| Formula | Space group | System | Functional | Remark | Result |
|---|---|---|---|---|---|
| BaSrAg4Al2 | Amm2 | 1 + 1 superlattice | mBEEF | - | electronic DOS in a window of about ±0.4 eV centered on the Fermi energy 0.541 states/eV per atom |
| CoPdGe2 | P21/c | 2 + 2 superlattice | DFT (r2SCAN) | - | electronic DOS in a window of about ±0.4 eV centered on the Fermi energy 0.347 states/eV per atom |
| HfTiAg2 | Pmm2 | 3/3 superlattice | r2SCAN-L | - | electronic DOS in a window of about ±0.4 eV centered on the Fermi energy 0.589 states/eV per atom |
| Ba2La4FeCo | R3m | 2/2 superlattice | DFT-PBEsol | - | electronic DOS in a window of about ±0.4 eV centered on the Fermi energy 1.124 states/eV per atom |
| MoRh2Al3 | P4/mmm | - | DFT (r2SCAN) | doubtful: the cells may be in different spin or electronic states, so their differences needn't come from the stated change | electronic DOS in a window of about ±0.4 eV centered on the Fermi energy 0.495 states/eV per atom |
| Fe6AlGa | P4/mmm | 1/1 superlattice | hybrid DFT (HSE06) | doubtful: the cells may be in different spin or electronic states, so their differences needn't come from the stated change | electronic DOS in a window of about ±0.4 eV centered on the Fermi energy 0.415 states/eV per atom; near-EF spin polarization -43.03 %; max. atomic spin moment ms 2.924 μ_B |
| HfZrGa2Sn4 | Cmmm | 1/1 superlattice | DFT (r2SCAN) | doubtful: differences from other cells or methods may come from unequal k-meshes, smearings or other settings | electronic DOS in a window of about ±0.4 eV centered on the Fermi energy 0.565 states/eV per atom |
| Cd2HfAlPd4 | P4/nmm | 2/2 superlattice | MS-B86bl | - | electronic DOS in a window of about ±0.4 eV centered on the Fermi energy 0.454 states/eV per atom |
| δ-HfN | - | - | DFT (r2SCAN) | - | electronic DOS in a window of about ±0.4 eV centered on the Fermi energy 0.294 states/eV per atom |
| TaMo4 | I4/m | - | DFT (r2SCAN) | - | electronic DOS in a window of about ±0.4 eV centered on the Fermi energy 0.477 states/eV per atom |
| ZrTi2NiSi4 | Pm | - | DFT (r2SCAN) | - | electronic DOS in a window of about ±0.4 eV centered on the Fermi energy 0.546 states/eV per atom |
| Zr4CuZnGa2 | R-3m | - | optB88-vdW | - | electronic DOS in a window of about ±0.4 eV centered on the Fermi energy 0.717 states/eV per atom |